Simulation summary

Q: What does DD-PBE0 on HSE06 geometries give for the In vacancy complexed with an Al-for-Zn substitution in InGaZnO$_4$ in P2/m (Ga and Zn ordered in rows, charge -1, spin 1/2, on the In site with 6 O at a mean 2.19 Å, about Cs symmetry, nucleus: Ga with 5 O at 1.85 to 2.16 Å, 4.63 Å from the atom with the most spin, mean of 2 alike)?
A: The quadrupole coupling eQVzz/h of ⁶⁹Ga is -16.5 MHz and the net spin on the atom (in its Voronoi cell) is 0.000 electrons.

Task: estimate the HSE06 ΔSCF on r²SCAN geometries result for an O atom (neighbours Zn at 1.94 Å (which has 4 O), Ga at 1.99 Å (5 O), In at 2.19 Å (6 O), In at 2.37 Å (6 O); 1.52 Å from the defect) at an O vacancy (charge +2; the missing O was bonded to 3 In and 1 Zn; nearest metals Zn at 2.1 Å, In at 2.2 Å, In at 2.3 Å, In at 2.3 Å and Ga at 3.4 Å) in a-InGaZnO (In:Ga:Zn = 10:1:1) (remark: not checked against measurements; a learned potential made the glass; without the cell's charged background, about 0.2 eV higher per unit of positive charge).
Answer: core-level O 1s binding-energy shift (relative to its element's mean in the defect-free film) 0.31 eV

Task: estimate the PBEsol + Boltzmann transport with a constant mean free path result for CaAu$_2$ in Imma (r2SCAN structure, axes a < b < c) (remark: the same calculation in r2SCAN missed its lab check).
Answer: ordinary weak-field Hall coefficient at 295 K (negative if electron-like) (field along a) -6.02 ×10⁻¹⁰ m³/C, ordinary weak-field Hall coefficient at 295 K (negative if electron-like) (field along b) -2.39 ×10⁻¹⁰ m³/C, ordinary weak-field Hall coefficient at 295 K (negative if electron-like) (field along c) -3.34 ×10⁻¹⁰ m³/C and ordinary weak-field Hall coefficient at 295 K (negative if electron-like) (averaged over directions) -3.92 ×10⁻¹⁰ m³/C

Q: What does r²SCAN+rVV10 give for antimony-doped Hf$_{0.5}$Zr$_{0.5}$O$_2$ in the polar Pca2_1 phase, Sb on 18.8% of cation sites with compensating V_O on 4.69% of O sites (stress-free, one quasi-random Hf13Zr13Sb6O61 cell, single domain, axis 1 the long one and 3 along the polarization as counted from fluorite) (remark: not checked against measurements)?
A: The piezoelectric constant e33 is -0.99 C/m², the piezoelectric constant e31 is -1.60 C/m², the piezoelectric constant e32 is -1.24 C/m², the piezoelectric constant e15 is -0.43 C/m² and the piezoelectric constant e24 is 0.42 C/m².

Task: estimate the r²SCAN+rVV10 result for lead-doped HfO$_2$ in the polar Pca2_1 phase, Pb on 3.12% of cation sites with compensating V_O on 1.56% of O sites (stress-free, one quasi-random Hf31PbO63 cell).
Answer: volume per cation site 33.28 Å³ and mean polar displacement of the anions from their fluorite sites 0.284 Å

Q: What does harmonic transition-state theory on optB88-vdW//rev-vdW-DF2 give for Mo(PF$_3$)$_5$(a) → Mo(PF$_3$)$_4$(a) + PF$_3$(a) at the Si-terminated MoSi$_2$(112) surface, tetragonal polymorph (remark: the same calculation in rev-vdW-DF2 missed its lab check on barriers; the surface itself rearranges)?
A: The log10 of the backward rate constant in s⁻¹ (300 °C, per site at unit coverages) is 5.7.

Task: estimate the transition-state theory on r²SCAN+rVV10 result for the reaction C3H9OSi* + H* → C3H10OSi at a full inhibitor layer of (diethylamino)trimethylsilane (bound by SiMe3(NEt2) + H* → SiC3H9* + C4H11N; 2.7 per nm²) on a-Al$_2$O$_3$ (7.2 OH/nm²) (1.11 nm² cell) (remark: this method missed its lab check on layers' densities and losses; one patch of a glass that a learned potential made; the slab has a lower form).
Answer: Arrhenius activation energy of the forward reaction (250 °C) 0.36 eV, log10 of the prefactor of the forward reaction in s⁻¹ (250 °C) 13.0, log10 of the rate constant of the forward reaction in s⁻¹ (250 °C) 9.5, log10 of the reverse rate constant in s⁻¹ (250 °C) 12.4, Arrhenius activation energy of desorption of the gaseous product (250 °C) 0.99 eV and log10 of the prefactor of desorption of the gaseous product in s⁻¹ (250 °C) 18.6

Task: estimate the transition-state theory on HSE06-D3(BJ)//r²SCAN+rVV10 result for the reaction CHO2* + H2O → HCOOH + OH* at a full inhibitor layer of HCOOH (bound by HCOOH + OH* → CHO2* + H2O; 4.1 per nm²) on a-SiO$_2$ (4.1 OH/nm²) (1.45 nm² cell, gas at 10 Pa) (remark: r2SCAN+rVV10 missed its lab check on layers' densities and losses; one patch of a glass that a learned potential made; the reference surface relaxed to a lower form; the slab has a lower form).
Answer: Arrhenius activation energy of the reaction from the adsorbed state (250 °C) 0.37 eV, log10 of the rate constant of the reaction from the adsorbed state in s⁻¹ (250 °C) 6.8, log10 of the reverse rate constant in s⁻¹ (250 °C) 5.5, Arrhenius activation energy of desorption of the gaseous product (250 °C) 0.37 eV, log10 of the rate constant of desorption of the gaseous product in s⁻¹ (250 °C) 12.6 and log10 of the reaction probability per collision (250 °C) -4.0

Task: estimate the r²SCAN+rVV10 result for hydroxylated anatase TiO2(001), with 4.7 terminal OH per nm² (remark: the real surface's reconstruction is left out; a thin slab's edges, which may be those of its other face).
Answer: valence band maximum relative to the vacuum level -7.97 eV and conduction band minimum relative to the vacuum level -5.15 eV

Q: What does scalar-relativistic r²SCAN give for an isolated neutral Ar–Te atom pair (lowest electronic state found, spin-unrestricted)?
A: The expectation value of S² (0.6 Å apart) is 6.01, the expectation value of S² (0.7 Å apart) is 6.01, the expectation value of S² (0.8 Å apart) is 6.01, the expectation value of S² (0.9 Å apart) is 2.01, the expectation value of S² (1 Å apart) is 0.00 and the expectation value of S² (1.1 Å apart) is 0.00.

Task: estimate the rev-vdW-DF2//r²SCAN+rVV10 result for the etch step (*Ge)SiH3 + H(g) → *Ge• + SiH4(g) (H• breaking the last Si-Ge back bond, from the Si side; once the site has reacted with 2 H2) on Si$_{0.5}$Ge$_{0.5}$(100)(2×1) with one H per dimer atom (at a site where one Si atom starts bonded to H at 1.48, H at 1.48, H at 1.49, Ge at 2.39 Å, 1.22 nm² cell) (remark: not checked against measurements; one random arrangement of the alloy).
Answer: reaction energy (from the separated reactants to the separated products) -1.76 eV

Task: estimate the harmonic transition-state theory on rev-vdW-DF2 result for the reaction SiH3Cl* → SiH2Cl* + H* on W(110) (remark: this method missed its lab check on barriers; it probably has a faster way to split).
Answer: log10 of the forward rate constant in s⁻¹ (200 °C) 12.9, log10 of the forward rate constant in s⁻¹ (300 °C) 12.9, log10 of the forward rate constant in s⁻¹ (400 °C) 12.9, log10 of the backward rate constant in s⁻¹ (300 °C, per site at unit coverages) 9.4 and log10 of the reaction probability per collision from the gas (300 °C) 0.0

Q: What does LDA on r²SCAN+rVV10 geometries give for a free-standing (111) film of 5 cation layers cut from rhombohedral (R3) HfO2 (indexed on a 5.1 × 5.1 × 5.1 Å cell, with 1 × (F⁻ added on the positive face and O replaced by F on the negative face) per 44 Å² cell) (remark: not checked against measurements; it may have no barrier to the lower form; rough, as the bare film leaves this phase; only metastable)?
A: The energy change from the bare film (per pair of charges put on the faces, taking up HF and giving off H2O, negative if favorable) is -2.525 eV.

Q: What does ωB97M-V//ωB97X-D3(BJ) give for gaseous CF3CF2CFI (remark: not checked against measurements)?
A: The adiabatic ionization energy is 8.52 eV.

Q: What does HSE06 ΔSCF give for an O atom (bonded to 2 Si at 1.63 to 1.67 Å with an angle of 117°; 1.2 Å into the amorphous SiO2 from the interface) in a stack of monoclinic HfO2(001) on amorphous SiO2 (remark: atoms' shifts narrowly missed their lab check; one small model of the interface; includes this model's interface dipole)?
A: The core-level O 1s binding-energy shift (relative to the mean line inside the monoclinic HfO2) is 1.30 eV.

Task: estimate the rev-vdW-DF2 result for Me-amd* + N$_2$H$_4$* → HMe-amd* + NH$_2$NH* on the Ru(0001) surface (HMe-amd: N,N'-dimethylacetamidine, Me-amd: N,N'-dimethylacetamidinate) (remark: not checked against measurements).
Answer: reaction energy (each species adsorbed separately) -0.39 eV

Q: What does ωB97M-V//ωB97X-D3(BJ) give for the gas-phase dissociation HfCpH3⁻ → HfCpH2⁻ + H (remark: not checked against measurements; a ground state's spin is unsure)?
A: The dissociation energy at 0 K is 3.35 eV.

Q: What does HSE give for one added water molecule (whole or as two hydroxyls) in amorphous In-Ga-Zn oxide (In:Ga:Zn = 1:1:2) (at a site beside a void where it rests at charge 0 as two hydroxyls, with O bonded to Ga at 1.89 Å, Zn at 2.05 Å, and O bonded to Ga at 1.91 Å, In at 2.11 Å, Fermi level at the conduction band minimum, against water vapour) (remark: a learned potential made the glass; not checked against measurements, and a related check on crystals missed; without dispersion; one site in one model)?
A: The formation energy (charge 0) is -1.10 eV.

Q: What does RPBE + dilute-defect thermodynamics give for an Os interstitial in Os$_2$Al$_3$ in I4/mmm (remark: not checked against measurements)?
A: The effective formation energy at low temperature (stoichiometric crystal) is 6.47 eV.

Task: estimate the PBEsol on HSE06 geometries result for the Zn vacancy complexed with a Mg-for-Zn substitution in ZnO (charge -1, spin 1/2, about Cs symmetry, nucleus: Zn with 4 O at 1.96 to 1.98 Å, 3.55 Å from the atom with the most spin).
Answer: quadrupole coupling eQVzz/h of ⁶⁷Zn -0.75 MHz and net spin on the atom (in its Voronoi cell) 0.002 electrons

Task: estimate the rev-vdW-DF2//r²SCAN+rVV10 result for the removal of one surface atom as Al(g) on O-adsorbed Al(111) (θ = 29.0 O/nm², initially adsorbate-free surface) (0.83 nm² cell) (remark: not checked against measurements; a rebuilt layer, which a real surface needn't reach; an upper bound).
Answer: removal energy (at the easiest site found, with any ligands taken from the surface) 3.42 eV

Q: What does scalar-relativistic r²SCAN give for an isolated neutral Ne–Ta atom pair (lowest electronic state found, spin-unrestricted)?
A: The expectation value of S² (0.25 Å apart) is 0.77, the expectation value of S² (0.3 Å apart) is 0.76, the expectation value of S² (0.35 Å apart) is 0.75, the expectation value of S² (0.4 Å apart) is 0.75, the expectation value of S² (0.45 Å apart) is 0.75 and the expectation value of S² (0.5 Å apart) is 0.75.

Task: estimate the ωB97X-D3(BJ) result for the transition state of the gas-phase reaction WCl5 + Si(OH)2(OSiH3)2 → W(OSi(OH)(OSiH3)2)Cl4 + HCl (doublet path; second reactant: a molecular model of a geminal silanol; surface modeled: silica).
Answer: W-Cl distance (breaking bond) 2.59 Å, W-Cl Mayer bond order (breaking bond) 0.54, H-O distance (breaking bond) 1.29 Å, H-O Mayer bond order (breaking bond) 0.30, W-O distance (forming bond) 1.96 Å and W-O Mayer bond order (forming bond) 0.78

Q: What does r²SCAN+rVV10 give for one Pt atom on free-standing monolayer 1H-MoTe2 with one Te vacancy in the upper face (where it lands from above, in a periodic sheet of 62 atoms)?
A: The highest filled level relative to the vacuum (on the atom's side) is -5.03 eV and the lowest empty level relative to the vacuum (on the atom's side) is -4.10 eV.

Task: estimate the r²SCAN+rVV10 result for a pseudomorphic Co film on Ag(110) (remark: this method missed its lab check on wetting; the reference is hcp Co, though this method puts fcc lower).
Answer: energy per atom to add monolayer 1 from the unstrained bulk metal (negative if it wets) 1.29 eV and change in surface energy from the first monolayer, against the bulk metal 1.75 J/m²

Task: estimate the r²SCAN+rVV10 result for Br2 adsorbed on bare Cu(111) (coverage 1.14 per nm², reacted: split into 2 × Br (on Cu), 1 Br-Br bond opened).
Answer: nonlocal dispersion term of the adsorption energy -0.38 eV

Q: What does ωB97M-V//ωB97X-D3(BJ) give for the gas-phase dissociation PtMe3(OH) → PtMe2(OH) + CH3 (remark: not checked against measurements)?
A: The bond dissociation energy at 0 K is 2.07 eV.

Q: What does ωB97M(2)//ωB97M-V give for the gas-phase reaction Ca(OiPr)2 → CaH(OiPr) + Me2CO (remark: not checked against measurements; the saddle lies below the separated products)?
A: The activation enthalpy at 298 K (one step) is 125.6 kJ/mol.

Task: estimate the r²SCAN result for an O atom (neighbours Zn at 1.93 Å (which has 3 O), Zn at 2.03 Å (4 O), In at 2.06 Å (4 O), Zn at 2.15 Å (4 O); 2.59 Å from the defect) at interstitial H (charge -1; as H on metal; nearest metals Zn at 1.7 Å, Zn at 1.7 Å, Zn at 1.8 Å, In at 2.9 Å and Zn at 3.3 Å) in a-InGaZnO (In:Ga:Zn = 5:1:6) (remark: not checked against measurements; a learned potential made the glass; usually not the lowest form at this charge; includes a lasting rearrangement of the glass; without the cell's charged background, about 0.2 eV higher per unit of positive charge; with the core hole its sign may differ).
Answer: initial-state O 1s binding-energy shift (relative to its element's mean in the defect-free film) 0.22 eV and initial-state O 1s binding-energy shift (relative to the same atom without the defect) 0.58 eV

Task: estimate the DFT-LDA result for GaN:Ca,Ti (16.7 and 16.7 cat%, respectively), layered hexagonal structure with the layers fixed flat (stress-free, one quasi-random Ga32Ca8Ti8N48 cell) (remark: not checked against measurements).
Answer: energy relative to the wurtzite phase 246.1 meV per formula unit

Q: What does r²SCAN+rVV10 give for the reaction P=O + HF → P(F)-OH of one molecule with one P=O bond in phosphosilicate glass with one P to eight Si (modelled as Si32P4O74) (at one 1.45 Å bond picked for a low transition state, with the attacked P bonded to 4 O, and the double bond's O to 1 P, in the product) (remark: the glass is a bond-switching model)?
A: The distance from the attacked P to the double bond's O is 1.59 Å, the distance from the attacked P to the molecule's F is 1.71 Å, the distance from the molecule's F to the transferred H is 2.02 Å and the distance from the double bond's O to the transferred H is 0.97 Å.

Q: What does transition-state theory with Eckart tunneling on PW6B95-D3(BJ)//ωB97X-D3(BJ) give for the gas-phase ligand-exchange reaction MoO$_2$I$_2$ + SiH$_2$Cl$_2$ → MoH(O)$_2$I + SiHCl$_2$I (remark: not checked against measurements)?
A: The log10 of the rate constant in cm³ molecule⁻¹ s⁻¹ (100 °C, high-pressure limit) is -29.7, the log10 of the rate constant in cm³ molecule⁻¹ s⁻¹ (200 °C, high-pressure limit) is -26.7, the log10 of the rate constant in cm³ molecule⁻¹ s⁻¹ (300 °C, high-pressure limit) is -24.7 and the log10 of the rate constant in cm³ molecule⁻¹ s⁻¹ (400 °C, high-pressure limit) is -23.3.